Compound	Case	Theory	Remark	Energy of the reaction's starting structure, taking the isolated uncharged passivated site plus HCl in vacuum as zero [eV]	Transition state (TS) energy with the non-interacting neutral passivated defect and HCl gas molecule as the reference [eV]	Total-energy change from separated reactants to separated products [eV]
Si dangling bond back-bonded to three O atoms near the interface of SiO$_{2}$ on Si$_{0.5}$Ge$_{0.5}$(001) strained to Si	3.6 Å into the amorphous SiO2 from interface 2, total charge 0, reaction: Si-H + HCl → Si-Cl + H2	r2SCAN+rVV10	one path at one site in one model; not checked against measurements	-0.33	1.24	-1.03